{"compound": "monoclinic Sr6Ca5La3", "space_group": "Pm, no. 6", "method": "DFT (PBEsol)", "mean distance from Ca to its 12 nearest neighbours [Å]": 3.911, "mean distance from La to its 12 nearest neighbours [Å]": 3.927}